Calculated properties

Formula; Space group; Functional; Remark; net magnetic moment μ [μB per atom]
hexagonal MnB₃; P6̄m2, #187; r2SCAN meta-GGA; -; 0.0
tetragonal SrGeO₄H₂; I4̄2d, #122; r2SCAN meta-GGA; -; 0.0
monoclinic Mo₂Fe₂MgO₈Cl₂; C2/m, #12; r2SCAN+U; -; 0.0
YCrTeO6; P-31c; r2SCAN+U; -; 0.0
tetragonal GaIrLa; P4/nmm, #129; DFT (PBE); -; 0.0
orthorhombic Pd₃La₂Ge₅; Ibam, #72; r2SCAN meta-GGA; -; 0.0
ZrMn2Ge2; I4/mmm; r2SCAN meta-GGA; -; 1.0
monoclinic TmK₃O₃; C2/m, #12; r2SCAN meta-GGA; 4f moments left out; 0.0
tetragonal Th₆GeSi₂; I4/mcm, #140; r2SCAN meta-GGA; -; 0.0
cubic TlPt₄Gd; F4̄3m, #216; r2SCAN meta-GGA; the magnetic order is undecided; 0.0
triclinic Li₂VPO₄F₂; P1, #1; r2SCAN+U; the magnetic order is undecided; 0.2
hexagonal HfScB₄; P6/mmm, #191; r2SCAN meta-GGA; -; 0.0
rhombohedral VRhF₆; R3̄, #148; r2SCAN+U; -; 0.0
triclinic Mn₄Ca₃N₇; P1, #1; r2SCAN meta-GGA; -; 0.9
hexagonal ErSmCl₆; P6̄, #174; r2SCAN meta-GGA; 4f moments left out; 0.0
triclinic Cr₂NiS₂Cl₄; P1̄, #2; r2SCAN meta-GGA; the magnetic order is undecided; 0.4
orthorhombic GaCu₂BS₄; Pmn2₁, #31; r2SCAN meta-GGA; -; 0.0
monoclinic Mo₃VO₆; Pc, #7; r2SCAN meta-GGA; -; 0.0
monoclinic HfNi₂Te₃; P2₁/m, #11; r2SCAN+rVV10; the magnetic order is undecided; 0.1
TbLuCF2; P3m1; DFT (PBEsol); 4f moments left out; 0.0
orthorhombic Mn₃Cs₂O₄; Ibam, #72; r2SCAN+rVV10; -; 0.0
tetragonal Al₅Ti₂Si; P4̄m2, #115; r2SCAN meta-GGA; -; 0.0
tetragonal Sr₅BaO₆; P4/mmm, #123; HSE06 hybrid DFT; -; 0.0
trigonal WFe₄Ba₃O₁₂; P312, #149; r2SCAN+U; -; 0.0